Relaxed structures from a DFT study of the etch step (*O)3Si(CH3) + HF(g) + NH3(g) → (*O)2SiF(CH3) + *OH + NH3(g) (HF breaking the Si-O back bond, with NH3 as the proton's relay) on α-cristobalite SiO2(101) with 4.9 Si-CH3 per nm²

They can include metastable forms, forms that only their symmetry keeps from distorting, and reference structures, such as a clean host or a free molecule. Many lattices were held, and may come from another functional. Learned potentials proposed many of the starting structures, and made any amorphous part.

A slab (8 C, 32 H, 56 O and 32 Si atoms), relaxed in r2SCAN+rVV10 with the first 40 atoms held:
128
Lattice="12.8567 0 0 -2.0524 12.6918 0 0 0 27.5" pbc="T T F"
H 7.08 2.814 6
H 3.353 5.987 6
H -0.375 9.16 6
H 8.755 12.333 6
H 1.73 0.184 6.474
H 10.859 3.357 6.474
H 7.132 6.53 6.474
H 3.405 9.703 6.474
O 5.86 1.102 7.332
O 2.133 4.275 7.332
O 11.262 7.448 7.332
O 7.535 10.621 7.332
Si 6.589 2.542 7.355
Si 2.862 5.715 7.355
Si -0.866 8.888 7.355
Si 8.264 12.061 7.355
Si 2.254 0.295 7.843
O 9.267 0.518 7.773
Si 11.383 3.467 7.843
O 5.539 3.691 7.773
Si 7.656 6.64 7.843
O 1.812 6.864 7.773
Si 3.929 9.813 7.843
O 10.941 10.037 7.773
O 0 2.816 7.898
O 9.129 5.989 7.898
O 5.402 9.162 7.898
O 1.675 12.335 7.898
Si 5.232 0.017 8.345
O 2.383 1.84 8.29
Si 1.505 3.19 8.345
O 11.512 5.013 8.29
Si 10.634 6.363 8.345
O 7.785 8.186 8.29
Si 6.907 9.536 8.345
O 4.058 11.358 8.29
O 7.806 2.577 8.414
O 4.078 5.75 8.414
O 0.351 8.923 8.414
O 9.481 12.096 8.414
Si 9.103 1.72 8.841
Si 5.375 4.893 8.842
Si 1.648 8.066 8.842
Si 10.778 11.239 8.841
O 10.409 2.673 8.868
O 6.682 5.845 8.867
O 2.954 9.019 8.867
O -0.773 12.192 8.867
O 5.277 0.632 9.842
O 1.55 3.803 9.843
O 10.679 6.978 9.843
O 6.952 10.151 9.842
O 8.887 1.121 10.321
O 5.159 4.293 10.322
O 1.431 7.465 10.321
O 10.561 10.638 10.321
Si 4.744 0.353 11.34
Si 1.018 3.527 11.341
Si 10.147 6.699 11.34
Si 6.42 9.873 11.34
O 0.264 2.1 11.36
O 9.396 5.271 11.354
O 5.668 8.445 11.355
O 1.94 11.618 11.356
O 11.005 0.585 11.813
Si 9.541 1.267 11.789
O 3.71 1.517 11.769
O 7.278 3.757 11.812
Si 5.815 4.44 11.789
O -0.017 4.69 11.768
O 3.55 6.93 11.811
Si 2.087 7.612 11.789
O 9.111 7.86 11.769
O -0.177 10.103 11.811
Si -1.641 10.785 11.788
O 5.385 11.034 11.77
O 9.695 2.817 12.228
O 5.968 5.991 12.227
O 2.241 9.163 12.227
O -1.487 12.336 12.226
Si 12.492 0.974 12.344
Si 8.766 4.148 12.341
Si 5.038 7.321 12.341
Si 1.31 10.493 12.341
O 5.957 0.384 12.414
O 2.23 3.558 12.416
O 11.359 6.73 12.415
O 7.632 9.904 12.414
O 8.574 0.515 12.841
O 4.849 3.688 12.841
O 1.121 6.861 12.841
O 10.251 10.033 12.84
Si 3.55 2.714 12.856
Si -0.178 5.887 12.855
Si 8.952 9.06 12.855
Si 5.223 12.233 12.856
C 12.403 1.546 14.095
C 8.678 4.728 14.089
C 4.949 7.899 14.089
C 1.219 11.069 14.089
H 11.569 2.243 14.212
H 7.855 5.441 14.197
H 4.116 8.599 14.201
H 0.403 11.788 14.196
H 0.456 2.055 14.42
H 9.594 5.223 14.418
H 5.859 8.408 14.415
H 2.139 11.555 14.424
C 3.379 2.08 14.576
C -0.347 5.252 14.574
C 8.782 8.429 14.576
C 5.053 11.601 14.576
H 2.57 1.355 14.676
H 11.709 4.517 14.671
H 7.97 7.707 14.676
H 4.254 10.865 14.673
H 12.227 0.697 14.763
H 8.482 3.887 14.759
H 4.77 7.054 14.761
H 1.014 10.226 14.756
H 4.309 1.589 14.878
H 0.587 4.773 14.882
H 9.709 7.936 14.882
H 5.988 11.125 14.887
H 3.193 2.902 15.273
H -0.547 6.072 15.271
H 8.596 9.253 15.27
H 4.849 12.421 15.27

A slab (8 C, 1 F, 36 H, 1 N, 56 O and 32 Si atoms), relaxed in r2SCAN+rVV10 with the first 40 atoms held:
134
Lattice="12.8567 0 0 -2.0524 12.6918 0 0 0 27.5" pbc="T T F"
H 7.08 2.814 6
H 3.353 5.987 6
H -0.375 9.16 6
H 8.755 12.333 6
H 1.73 0.184 6.474
H 10.859 3.357 6.474
H 7.132 6.53 6.474
H 3.405 9.703 6.474
O 5.86 1.102 7.332
O 2.133 4.275 7.332
O 11.262 7.448 7.332
O 7.535 10.621 7.332
Si 6.589 2.542 7.355
Si 2.862 5.715 7.355
Si -0.866 8.888 7.355
Si 8.264 12.061 7.355
Si 2.254 0.295 7.843
O 9.267 0.518 7.773
Si 11.383 3.467 7.843
O 5.539 3.691 7.773
Si 7.656 6.64 7.843
O 1.812 6.864 7.773
Si 3.929 9.813 7.843
O 10.941 10.037 7.773
O 0 2.816 7.898
O 9.129 5.989 7.898
O 5.402 9.162 7.898
O 1.675 12.335 7.898
Si 5.232 0.017 8.345
O 2.383 1.84 8.29
Si 1.505 3.19 8.345
O 11.512 5.013 8.29
Si 10.634 6.363 8.345
O 7.785 8.186 8.29
Si 6.907 9.536 8.345
O 4.058 11.358 8.29
O 7.806 2.577 8.414
O 4.078 5.75 8.414
O 0.351 8.923 8.414
O 9.481 12.096 8.414
Si 9.103 1.721 8.842
Si 5.375 4.893 8.84
Si 1.649 8.066 8.841
Si 10.779 11.239 8.84
O 10.41 2.672 8.869
O 6.682 5.845 8.867
O 2.954 9.019 8.868
O -0.773 12.192 8.869
O 5.271 0.637 9.839
O 1.557 3.809 9.841
O 10.672 6.971 9.847
O 6.961 10.149 9.842
O 8.893 1.129 10.33
O 5.152 4.286 10.313
O 1.432 7.464 10.32
O 10.567 10.635 10.32
Si 4.755 0.355 11.343
O 0.289 2.084 11.334
Si 1.037 3.517 11.341
Si 6.433 9.863 11.34
O 9.435 5.239 11.38
Si 10.16 6.681 11.35
O 5.682 8.438 11.359
O 1.963 11.612 11.366
O 11.02 0.594 11.822
Si 9.55 1.26 11.795
O 3.719 1.505 11.793
O 7.284 3.749 11.773
Si 5.818 4.43 11.775
O -0.01 4.666 11.784
O 3.565 6.923 11.792
Si 2.101 7.604 11.782
O 9.112 7.827 11.798
O -0.159 10.098 11.803
Si -1.626 10.771 11.784
O 5.395 11.023 11.764
O 5.988 5.983 12.201
O 2.255 9.153 12.227
O -1.479 12.321 12.231
Si 12.52 0.971 12.331
O 9.676 2.795 12.294
Si 5.051 7.304 12.333
Si 1.327 10.485 12.344
O 5.988 0.393 12.391
O 2.24 3.542 12.421
Si 8.75 4.138 12.356
O 11.385 6.732 12.407
O 7.65 9.898 12.409
O 4.855 3.693 12.831
O 1.145 6.843 12.836
O 10.27 10.009 12.833
O 8.606 0.47 12.851
Si 3.567 2.71 12.879
Si -0.16 5.88 12.854
Si 8.963 9.047 12.861
Si 5.223 12.215 12.853
C 12.463 1.58 14.071
H 11.728 2.387 14.142
C 8.582 4.741 14.087
H 7.975 5.651 14.083
C 4.957 7.85 14.093
C 1.234 11.054 14.095
H 4.087 8.497 14.237
H 0.381 11.729 14.215
H 0.568 1.975 14.406
H 5.841 8.405 14.413
H 2.129 11.591 14.417
C 3.419 2.103 14.605
H 9.536 4.979 14.563
C -0.34 5.272 14.583
C 8.793 8.458 14.597
H 4.263 10.788 14.605
C 5.016 11.577 14.565
H 2.688 1.299 14.709
H 8.049 4.002 14.694
H 11.679 4.581 14.691
H 4.842 6.981 14.749
H 7.934 7.802 14.741
H 12.164 0.78 14.755
H 9.166 1.053 14.773
H 1.085 10.202 14.765
H 4.393 1.738 14.944
H 0.571 4.751 14.891
H 9.69 7.904 14.887
H 5.957 11.149 14.927
H 4.709 12.381 15.241
H 3.13 2.919 15.274
H -0.498 6.11 15.267
H 8.691 9.309 15.277
N 9.076 1.475 15.696
H 9.725 2.253 15.745
H 7.586 1.89 15.801
F 6.624 2.128 15.792
H 9.367 0.79 16.385

A slab (8 C, 1 F, 36 H, 1 N, 56 O and 32 Si atoms), relaxed in r2SCAN+rVV10 with the first 40 atoms held:
134
Lattice="12.8567 0 0 -2.0524 12.6918 0 0 0 27.5" pbc="T T F"
H 7.08 2.814 6
H 3.353 5.987 6
H -0.375 9.16 6
H 8.755 12.333 6
H 1.73 0.184 6.474
H 10.859 3.357 6.474
H 7.132 6.53 6.474
H 3.405 9.703 6.474
O 5.86 1.102 7.332
O 2.133 4.275 7.332
O 11.262 7.448 7.332
O 7.535 10.621 7.332
Si 6.589 2.542 7.355
Si 2.862 5.715 7.355
Si -0.866 8.888 7.355
Si 8.264 12.061 7.355
Si 2.254 0.295 7.843
O 9.267 0.518 7.773
Si 11.383 3.467 7.843
O 5.539 3.691 7.773
Si 7.656 6.64 7.843
O 1.812 6.864 7.773
Si 3.929 9.813 7.843
O 10.941 10.037 7.773
O 0 2.816 7.898
O 9.129 5.989 7.898
O 5.402 9.162 7.898
O 1.675 12.335 7.898
Si 5.232 0.017 8.345
O 2.383 1.84 8.29
Si 1.505 3.19 8.345
O 11.512 5.013 8.29
Si 10.634 6.363 8.345
O 7.785 8.186 8.29
Si 6.907 9.536 8.345
O 4.058 11.358 8.29
O 7.806 2.577 8.414
O 4.078 5.75 8.414
O 0.351 8.923 8.414
O 9.481 12.096 8.414
Si 9.102 1.72 8.841
Si 5.375 4.894 8.835
Si 1.65 8.068 8.838
Si 10.78 11.24 8.841
O 10.408 2.674 8.867
O 6.682 5.846 8.866
O 2.956 9.017 8.868
O -0.775 12.195 8.869
O 5.277 0.653 9.826
O 1.562 3.827 9.834
O 10.705 6.966 9.841
O 6.911 10.107 9.866
O 8.915 1.11 10.322
O 5.155 4.286 10.306
O 1.424 7.478 10.321
O 10.575 10.652 10.334
Si 4.734 0.396 11.324
Si 1.038 3.585 11.338
Si 10.17 6.738 11.34
O 1.859 11.69 11.324
O 0.26 2.165 11.355
O 9.395 5.334 11.443
Si 6.372 10.069 11.401
O 3.72 1.607 11.705
O 9.149 7.949 11.675
O 5.634 8.643 11.66
Si 9.555 1.284 11.784
O 7.283 3.794 11.786
Si 5.827 4.495 11.756
O 0.008 4.76 11.754
O 3.574 6.991 11.77
Si 2.109 7.665 11.771
Si -1.615 10.82 11.794
O 5.49 11.333 11.764
O 11.035 0.613 11.88
O -0.172 10.114 11.858
O 6.014 6.069 12.099
O 9.714 2.848 12.176
O 2.266 9.221 12.184
O -1.455 12.377 12.215
Si 12.54 1.023 12.336
Si 1.33 10.543 12.333
O 5.89 0.397 12.419
O 2.233 3.603 12.428
Si 8.759 4.154 12.357
O 11.38 6.805 12.416
Si 5.035 7.34 12.402
O 7.698 10.046 12.414
Si 3.583 2.771 12.831
O 4.845 3.799 12.831
Si -0.151 5.956 12.845
O 1.149 6.927 12.846
Si 8.975 9.1 12.786
O 8.675 0.531 12.901
O 10.257 10.105 12.873
Si 5.137 12.403 13.152
H 4.162 10.287 13.898
H 7.909 11.096 13.895
C 12.543 1.594 14.105
C 8.628 4.602 14.141
C 1.298 11.101 14.091
H 7.527 12.671 14.065
C 4.847 7.476 14.237
H 5.851 10.221 14.235
H 0.467 11.794 14.243
H 0.496 2.306 14.284
H 7.846 5.354 14.281
C 4.988 10.893 14.285
H 11.606 2.1 14.357
H 2.217 11.613 14.388
F 6.988 0.725 14.513
C 3.466 2.104 14.54
H 7.909 7.682 14.491
H 4.018 8.132 14.512
C 8.766 8.358 14.464
H 11.737 4.547 14.623
H 9.555 4.996 14.561
C -0.335 5.303 14.557
H 4.624 6.472 14.613
N 8.028 11.874 14.576
H 2.665 1.371 14.653
H 8.334 3.712 14.707
H 5.739 7.839 14.75
H 9.658 7.773 14.708
H 9.016 12.064 14.716
H 12.703 0.769 14.809
H 4.416 1.619 14.79
H 1.153 10.244 14.757
H 0.604 4.844 14.879
H 3.299 2.911 15.259
H -0.573 6.107 15.259
H 8.636 9.097 15.261
H 4.776 11.132 15.33
H 7.556 11.663 15.45

A slab (8 C, 1 F, 36 H, 1 N, 56 O and 32 Si atoms), relaxed in r2SCAN+rVV10 with the first 40 atoms held:
134
Lattice="12.8567 0 0 -2.0524 12.6918 0 0 0 27.5" pbc="T T F"
H 7.08 2.814 6
H 3.353 5.987 6
H -0.375 9.16 6
H 8.755 12.333 6
H 1.73 0.184 6.474
H 10.859 3.357 6.474
H 7.132 6.53 6.474
H 3.405 9.703 6.474
O 5.86 1.102 7.332
O 2.133 4.275 7.332
O 11.262 7.448 7.332
O 7.535 10.621 7.332
Si 6.589 2.542 7.355
Si 2.862 5.715 7.355
Si -0.866 8.888 7.355
Si 8.264 12.061 7.355
Si 2.254 0.295 7.843
O 9.267 0.518 7.773
Si 11.383 3.467 7.843
O 5.539 3.691 7.773
Si 7.656 6.64 7.843
O 1.812 6.864 7.773
Si 3.929 9.813 7.843
O 10.941 10.037 7.773
O 0 2.816 7.898
O 9.129 5.989 7.898
O 5.402 9.162 7.898
O 1.675 12.335 7.898
Si 5.232 0.017 8.345
O 2.383 1.84 8.29
Si 1.505 3.19 8.345
O 11.512 5.013 8.29
Si 10.634 6.363 8.345
O 7.785 8.186 8.29
Si 6.907 9.536 8.345
O 4.058 11.358 8.29
O 7.806 2.577 8.414
O 4.078 5.75 8.414
O 0.351 8.923 8.414
O 9.481 12.096 8.414
Si 5.376 4.895 8.836
Si 1.651 8.069 8.838
Si 10.779 11.243 8.84
Si 9.099 1.715 8.858
O 10.406 2.672 8.865
O 6.681 5.847 8.863
O 2.954 9.02 8.865
O -0.775 12.196 8.868
O 5.328 0.594 9.841
O 1.563 3.82 9.84
O 10.665 6.963 9.847
O 6.913 10.119 9.856
O 5.154 4.304 10.314
O 1.427 7.498 10.326
O 10.576 10.68 10.343
O 8.902 1.128 10.353
Si 5.205 0.124 11.382
O 0.149 2.293 11.393
Si 1.436 3.284 11.357
Si 10.581 6.426 11.364
Si 6.832 9.765 11.435
O 9.297 5.468 11.537
O 1.835 11.874 11.507
O 5.583 8.771 11.724
Si 9.491 1.361 11.841
O 2.737 2.475 11.832
Si 5.789 4.585 11.771
O 11.926 5.646 11.777
O 3.559 7.083 11.806
Si 2.096 7.756 11.773
O 8.183 8.933 11.838
Si -1.615 10.92 11.792
O 7.234 3.867 11.861
O -0.167 10.237 11.874
O 4.429 11.98 11.902
O 10.975 0.691 11.965
O 6.001 6.167 12.047
O 9.687 2.945 12.14
O 2.258 9.321 12.13
O 5.054 1.477 12.227
O -1.502 12.481 12.199
O 6.769 11.094 12.338
Si 12.486 1.119 12.371
Si 8.718 4.222 12.405
O 1.272 4.485 12.423
Si 5.027 7.42 12.421
O 10.46 7.689 12.364
Si 1.327 10.625 12.399
Si 4.008 2.523 12.85
O 4.747 3.982 12.855
Si 0.269 5.676 12.871
O 1.103 7.071 12.858
Si 9.418 8.814 12.859
O 10.259 10.227 12.901
O 8.563 0.752 13.007
Si 5.435 12.172 13.195
H 7.744 11.352 13.416
F 6.46 0.418 14.131
C 12.555 1.668 14.144
H 9.339 11.373 14.058
C 8.632 4.592 14.212
C 1.308 11.033 14.198
H 10.363 0.006 14.289
H 0.563 2.315 14.318
C 4.9 7.51 14.259
N 8.384 11.684 14.268
H 11.661 2.246 14.402
H 7.823 5.301 14.416
H 0.461 11.685 14.431
H 6.079 10.059 14.532
H 2.22 11.558 14.499
H 2.885 1.243 14.623
C 3.509 2.138 14.577
H 9.561 5.003 14.615
C -0.365 5.438 14.584
H 4.531 6.541 14.612
H 8.572 7.381 14.639
H 4.201 8.282 14.587
C 8.876 8.429 14.584
C 5.469 10.955 14.644
H 11.898 4.526 14.675
H 5.863 7.696 14.742
H 12.641 0.83 14.842
H 8.398 3.669 14.752
H 1.212 10.125 14.8
H 4.436 10.631 14.806
H -0.994 6.286 14.869
H 8.018 9.02 14.913
H 2.952 2.971 15.015
H 8.046 11.291 15.14
H 4.402 1.958 15.18
H 0.461 5.379 15.299
H 9.694 8.572 15.297
H 5.735 11.485 15.567

A slab (8 C, 1 F, 36 H, 1 N, 56 O and 32 Si atoms), relaxed in r2SCAN+rVV10 with the first 40 atoms held:
134
Lattice="12.8567 0 0 -2.0524 12.6918 0 0 0 27.5" pbc="T T F"
H 7.08 2.814 6
H 3.353 5.987 6
H -0.375 9.16 6
H 8.755 12.333 6
H 1.73 0.184 6.474
H 10.859 3.357 6.474
H 7.132 6.53 6.474
H 3.405 9.703 6.474
O 5.86 1.102 7.332
O 2.133 4.275 7.332
O 11.262 7.448 7.332
O 7.535 10.621 7.332
Si 6.589 2.542 7.355
Si 2.862 5.715 7.355
Si -0.866 8.888 7.355
Si 8.264 12.061 7.355
Si 2.254 0.295 7.843
O 9.267 0.518 7.773
Si 11.383 3.467 7.843
O 5.539 3.691 7.773
Si 7.656 6.64 7.843
O 1.812 6.864 7.773
Si 3.929 9.813 7.843
O 10.941 10.037 7.773
O 0 2.816 7.898
O 9.129 5.989 7.898
O 5.402 9.162 7.898
O 1.675 12.335 7.898
Si 5.232 0.017 8.345
O 2.383 1.84 8.29
Si 1.505 3.19 8.345
O 11.512 5.013 8.29
Si 10.634 6.363 8.345
O 7.785 8.186 8.29
Si 6.907 9.536 8.345
O 4.058 11.358 8.29
O 7.806 2.577 8.414
O 4.078 5.75 8.414
O 0.351 8.923 8.414
O 9.481 12.096 8.414
Si 5.378 4.897 8.837
Si 1.651 8.07 8.837
Si 10.778 11.243 8.841
Si 9.098 1.713 8.861
O 10.404 2.669 8.865
O 6.682 5.848 8.863
O 2.954 9.023 8.865
O -0.773 12.194 8.866
O 1.537 3.819 9.84
O 5.353 0.585 9.851
O 10.67 6.957 9.851
O 6.933 10.101 9.854
O 5.163 4.32 10.322
O 1.434 7.506 10.327
O 10.558 10.685 10.338
O 8.881 1.127 10.357
Si 5.156 0.18 11.398
O 0.109 2.282 11.396
Si 1.389 3.275 11.353
Si 10.601 6.408 11.366
Si 6.983 9.665 11.407
O 9.295 5.477 11.54
O 1.829 11.883 11.494
O 11.945 5.603 11.746
O 8.28 8.737 11.728
Si 9.478 1.373 11.841
O 2.696 2.467 11.812
Si 5.774 4.615 11.787
O 3.582 7.148 11.797
Si 2.098 7.774 11.774
O 5.66 8.8 11.773
Si -1.657 10.915 11.8
O 7.211 3.887 11.91
O -0.19 10.256 11.854
O 10.938 0.693 11.982
O 9.671 2.96 12.115
O 5.995 6.191 12.078
O 2.231 9.342 12.145
O 4.373 12.144 12.104
O 4.99 1.531 12.238
O -1.544 12.473 12.22
O 7.072 11.027 12.257
Si 12.447 1.115 12.396
Si 8.714 4.237 12.415
O 1.27 4.471 12.432
Si 5.041 7.461 12.444
O 10.543 7.637 12.414
Si 1.292 10.642 12.391
O 4.694 4.031 12.848
O 1.116 7.059 12.847
Si 9.451 8.748 12.848
Si 3.939 2.584 12.852
Si 0.268 5.671 12.862
O 10.235 10.18 12.878
O 8.519 0.825 13.025
H 7.61 11.137 13.091
Si 5.208 12.577 13.432
C 12.526 1.702 14.152
C 8.67 4.588 14.226
C 1.245 11.077 14.184
H 0.536 2.348 14.313
C 4.873 7.593 14.276
H 5.879 10.303 14.277
F 6.392 0.884 14.353
H 11.631 2.287 14.389
H 9.396 11.484 14.368
H 0.384 11.721 14.387
H 7.841 5.261 14.464
C 8.794 8.391 14.532
H 2.141 11.615 14.507
C 3.421 2.233 14.58
H 9.594 5.033 14.604
C -0.371 5.459 14.574
H 8.398 7.374 14.57
H 4.175 8.386 14.556
C 5.369 11.189 14.641
N 8.416 11.658 14.569
H 8.261 12.66 14.582
H 2.86 1.299 14.653
H 11.906 4.541 14.683
H 4.48 6.644 14.656
H 8.492 3.651 14.765
H -1.012 6.306 14.837
H 5.826 7.787 14.775
H 7.983 9.074 14.798
H 1.145 10.176 14.796
H 12.59 0.879 14.869
H 4.345 10.907 14.909
H 2.789 3.044 14.955
H 4.3 2.157 15.224
H 0.454 5.429 15.29
H 9.576 8.476 15.292
H 8.22 11.302 15.498
H 5.843 11.537 15.562

A slab (8 C, 1 F, 36 H, 1 N, 56 O and 32 Si atoms), relaxed in r2SCAN+rVV10 with the first 40 atoms held:
134
Lattice="12.8567 0 0 -2.0524 12.6918 0 0 0 27.5" pbc="T T F"
H 7.08 2.814 6
H 3.353 5.987 6
H -0.375 9.16 6
H 8.755 12.333 6
H 1.73 0.184 6.474
H 10.859 3.357 6.474
H 7.132 6.53 6.474
H 3.405 9.703 6.474
O 5.86 1.102 7.332
O 2.133 4.275 7.332
O 11.262 7.448 7.332
O 7.535 10.621 7.332
Si 6.589 2.542 7.355
Si 2.862 5.715 7.355
Si -0.866 8.888 7.355
Si 8.264 12.061 7.355
Si 2.254 0.295 7.843
O 9.267 0.518 7.773
Si 11.383 3.467 7.843
O 5.539 3.691 7.773
Si 7.656 6.64 7.843
O 1.812 6.864 7.773
Si 3.929 9.813 7.843
O 10.941 10.037 7.773
O 0 2.816 7.898
O 9.129 5.989 7.898
O 5.402 9.162 7.898
O 1.675 12.335 7.898
Si 5.232 0.017 8.345
O 2.383 1.84 8.29
Si 1.505 3.19 8.345
O 11.512 5.013 8.29
Si 10.634 6.363 8.345
O 7.785 8.186 8.29
Si 6.907 9.536 8.345
O 4.058 11.358 8.29
O 7.806 2.577 8.414
O 4.078 5.75 8.414
O 0.351 8.923 8.414
O 9.481 12.096 8.414
Si 9.102 1.72 8.843
Si 5.377 4.893 8.843
Si 1.649 8.068 8.842
Si 10.779 11.239 8.844
O 10.409 2.671 8.867
O 6.681 5.846 8.868
O 2.956 9.017 8.867
O -0.773 12.193 8.866
O 5.276 0.632 9.843
O 1.535 3.811 9.836
O 10.679 7.004 9.832
O 6.961 10.133 9.843
O 8.878 1.138 10.331
O 5.176 4.291 10.33
O 1.428 7.476 10.323
O 10.57 10.649 10.328
Si 4.729 0.387 11.342
Si 0.995 3.568 11.336
O 9.353 5.317 11.308
Si 10.12 6.742 11.321
Si 6.403 9.915 11.338
O 0.234 2.145 11.396
O 5.613 8.509 11.423
O 1.913 11.66 11.383
O 3.703 1.572 11.731
O -0.032 4.745 11.738
O 5.405 11.137 11.673
O 10.974 0.616 11.847
Si 9.517 1.308 11.803
Si 5.798 4.471 11.807
O 3.521 6.953 11.841
Si 2.063 7.648 11.797
O 9.09 7.908 11.752
Si -1.652 10.818 11.805
O 7.266 3.8 11.908
O -0.188 10.141 11.86
O 9.683 2.865 12.226
O 5.941 6.026 12.221
O 2.231 9.201 12.22
O -1.512 12.375 12.228
Si 8.778 4.211 12.346
O 5.935 0.425 12.427
Si 12.466 1.008 12.371
O 2.225 3.625 12.387
O 11.318 6.754 12.411
Si 5.003 7.35 12.38
O 7.609 9.952 12.417
Si 1.305 10.531 12.38
Si 3.51 2.741 12.845
Si -0.208 5.924 12.845
O 1.076 6.916 12.844
O 10.224 10.071 12.847
Si 5.205 12.254 12.836
O 8.524 0.596 12.868
O 4.834 3.704 12.864
Si 8.926 9.099 12.852
C 12.374 1.566 14.129
C 8.84 4.862 14.079
C 1.253 11.087 14.136
H 9.592 5.647 14.181
C 4.92 7.835 14.157
H 11.464 2.154 14.28
H 6.198 2.762 14.313
H 4.046 8.465 14.34
H 0.426 11.789 14.277
H 0.363 2.19 14.424
H 7.876 5.295 14.363
C 3.247 2.077 14.534
H 5.802 8.384 14.495
H 4.316 10.665 14.453
C 5.061 11.463 14.482
H 2.167 11.587 14.468
H 2.373 1.423 14.551
H 7.586 1.939 14.564
H 11.683 4.515 14.626
C -0.38 5.26 14.551
H 7.949 7.707 14.641
C 8.733 8.462 14.567
H 6.023 11.008 14.742
H 12.333 0.706 14.804
H 9.091 4.077 14.795
H 4.816 6.94 14.778
H 1.078 10.234 14.797
H 4.091 1.489 14.903
H 0.556 4.787 14.86
H 9.67 8.014 14.911
N 6.793 2.366 15.038
H 3.073 2.886 15.25
H -0.597 6.063 15.262
H 8.486 9.279 15.251
H 4.769 12.148 15.28
H 7.149 3.139 15.59
H 6.039 1.4 15.954
F 5.539 0.762 16.535

A slab (8 C, 1 F, 36 H, 1 N, 56 O and 32 Si atoms), relaxed in r2SCAN+rVV10 with the first 40 atoms held:
134
Lattice="12.8567 0 0 -2.0524 12.6918 0 0 0 27.5" pbc="T T F"
H 7.08 2.814 6
H 3.353 5.987 6
H -0.375 9.16 6
H 8.755 12.333 6
H 1.73 0.184 6.474
H 10.859 3.357 6.474
H 7.132 6.53 6.474
H 3.405 9.703 6.474
O 5.86 1.102 7.332
O 2.133 4.275 7.332
O 11.262 7.448 7.332
O 7.535 10.621 7.332
Si 6.589 2.542 7.355
Si 2.862 5.715 7.355
Si -0.866 8.888 7.355
Si 8.264 12.061 7.355
Si 2.254 0.295 7.843
O 9.267 0.518 7.773
Si 11.383 3.467 7.843
O 5.539 3.691 7.773
Si 7.656 6.64 7.843
O 1.812 6.864 7.773
Si 3.929 9.813 7.843
O 10.941 10.037 7.773
O 0 2.816 7.898
O 9.129 5.989 7.898
O 5.402 9.162 7.898
O 1.675 12.335 7.898
Si 5.232 0.017 8.345
O 2.383 1.84 8.29
Si 1.505 3.19 8.345
O 11.512 5.013 8.29
Si 10.634 6.363 8.345
O 7.785 8.186 8.29
Si 6.907 9.536 8.345
O 4.058 11.358 8.29
O 7.806 2.577 8.414
O 4.078 5.75 8.414
O 0.351 8.923 8.414
O 9.481 12.096 8.414
Si 9.103 1.72 8.844
Si 5.377 4.893 8.844
Si 1.648 8.067 8.842
Si 10.778 11.239 8.843
O 10.409 2.672 8.868
O 6.681 5.846 8.868
O 2.956 9.018 8.867
O -0.773 12.193 8.866
O 5.278 0.63 9.843
O 1.536 3.81 9.837
O 10.679 7.005 9.832
O 6.962 10.133 9.843
O 8.881 1.139 10.332
O 5.177 4.292 10.331
O 1.429 7.473 10.323
O 10.565 10.646 10.325
Si 4.736 0.381 11.344
Si 1.004 3.56 11.339
O 9.369 5.304 11.302
Si 10.128 6.733 11.322
Si 6.411 9.909 11.34
O 0.252 2.134 11.397
O 5.626 8.5 11.424
O 1.926 11.651 11.39
O 3.709 1.564 11.732
O -0.028 4.731 11.748
O 5.409 11.124 11.685
O 10.983 0.616 11.84
Si 9.524 1.303 11.803
Si 5.804 4.466 11.807
O 3.529 6.948 11.833
Si 2.07 7.639 11.795
O 9.092 7.891 11.763
O -0.182 10.132 11.836
Si -1.647 10.808 11.798
O 7.274 3.797 11.899
O 9.686 2.857 12.235
O 5.946 6.019 12.228
O 2.235 9.19 12.224
O -1.507 12.362 12.228
Si 8.785 4.207 12.343
O 5.946 0.423 12.425
Si 12.475 0.999 12.37
O 2.236 3.621 12.388
O 11.328 6.748 12.41
Si 5.009 7.344 12.38
O 7.621 9.946 12.415
Si 1.305 10.519 12.375
Si 3.52 2.734 12.845
Si -0.2 5.915 12.848
O 1.088 6.902 12.843
O 10.238 10.054 12.843
Si 5.212 12.25 12.84
O 8.538 0.583 12.869
O 4.847 3.692 12.864
Si 8.934 9.09 12.855
C 12.382 1.551 14.128
C 8.835 4.871 14.072
C 1.222 11.062 14.132
H 9.595 5.649 14.175
C 4.92 7.833 14.155
H 11.488 2.165 14.271
H 6.232 2.712 14.275
H 7.873 5.319 14.337
H 4.05 8.472 14.33
H 0.411 11.785 14.258
H 0.386 2.145 14.438
H 2.377 1.419 14.549
C 3.26 2.061 14.531
H 5.804 8.375 14.496
H 4.306 10.681 14.47
H 2.14 11.533 14.494
C 5.062 11.469 14.491
H 7.632 1.941 14.613
H 11.672 4.542 14.65
C -0.369 5.262 14.559
C 8.744 8.468 14.576
H 7.955 7.718 14.663
H 12.307 0.687 14.795
H 9.067 4.091 14.8
H 4.804 6.94 14.777
H 1.005 10.206 14.779
H 6.018 11.002 14.751
H 4.099 1.459 14.886
H 0.558 4.762 14.853
H 9.679 8.017 14.919
N 6.811 2.366 15.038
H 3.104 2.864 15.258
H -0.549 6.074 15.269
H 8.506 9.294 15.252
H 4.783 12.163 15.286
H 7.122 3.172 15.567
H 6.047 1.413 15.964
F 5.545 0.782 16.548
